Computed values

PBEsol gives the (100) surface plane of perovskite gadolinium nickelate (Pnma) (8.2 Å thick layer) a mean NN distance of 1.960 Å, a separation of the film's two opposite outermost atomic planes of 7.297 Å and a shortest interatomic distance of 1.821 Å.
r2SCAN predicts that the (100) surface plane of Ga<sub>2</sub>ZnPdSr (I-4m2) (6.6 Å thick layer) has a mean NN distance of 2.637 Å, a separation of the film's two opposite outermost atomic planes of 4.605 Å and a shortest interatomic distance of 2.451 Å.
r2SCAN gives the (11-20) surface plane of AlTaTiN (P-6m2) (6.0 Å thick layer) a mean NN distance of 2.192 Å, a separation of the film's two opposite outermost atomic planes of 4.505 Å and a shortest interatomic distance of 1.935 Å.
PBEsol gives the (100) surface of BaMn2PAs (I4mm) (3.8 Å film) a mean NN distance of 2.443 Å, a separation of the film's two opposite outermost atomic planes of 4.308 Å and a shortest interatomic distance of 2.174 Å.
r2SCAN predicts that the (001) surface plane of PtRu<sub>6</sub>Ta<sub>5</sub> (Immm) (6.3 Å thick layer) has a mean NN distance of 2.626 Å, a separation of the film's two opposite outermost atomic planes of 4.558 Å and a shortest interatomic distance of 2.584 Å.
PBEsol predicts that the (100) surface plane of CoCu<sub>2</sub>Sr<sub>2</sub>O<sub>2</sub>Se<sub>2</sub> (I4/mmm) (7.8 Å thick layer) has a mean NN distance of 2.238 Å, a separation of the film's two opposite outermost atomic planes of 6.649 Å and a shortest interatomic distance of 1.877 Å.
r2SCAN gives the (11-20) surface of Hf2ZnC (R-3m) (4.9 Å film) a mean NN distance of 2.337 Å, a separation of the film's two opposite outermost atomic planes of 3.298 Å and a shortest interatomic distance of 2.128 Å.
r2SCAN gives the (100) surface plane of Al<sub>4</sub>Ni<sub>3</sub>Pt (I4/mmm) (4.1 Å thick layer) a mean NN distance of 2.460 Å, a separation of the film's two opposite outermost atomic planes of 2.174 Å and a shortest interatomic distance of 2.414 Å.
r2SCAN+D3(BJ) predicts that a 2D sheet of TaHf<sub>2</sub>S<sub>3</sub>Te<sub>3</sub> (Cm) (1-layer) has a mean NN distance of 2.606 Å, a thickness d from the bottommost to the topmost atom of 3.857 Å, a unit cell dimension a of 3.686 Å and a unit-cell parameter b of 19.15 Å.
PBEsol gives the (100) surface plane of Co<sub>5</sub>Cr (C2/m) (3.7 Å thick layer) (remark: doubtful) a mean NN distance of 2.336 Å, a separation of the film's two opposite outermost atomic planes of 2.301 Å and a shortest interatomic distance of 2.301 Å.
r2SCAN gives the (111) surface of Pd2Ni6N (Fm-3m) (8.4 Å film) a mean NN distance of 2.021 Å, a separation of the film's two opposite outermost atomic planes of 6.545 Å and a shortest interatomic distance of 1.839 Å.
PBEsol gives a film with its surfaces parallel to the (001) planes of Ag<sub>3</sub>Au<sub>4</sub>La<sub>2</sub> (~7 Å thick, indexed on the ordered crystal's axes, outermost Au replaced by Cu) a mean NN distance of 2.757 Å, a thickness d from the bottommost to the topmost atom of 4.268 Å and a distance from a substituent to the closest unsubstituted atom of the slab of 2.641 Å.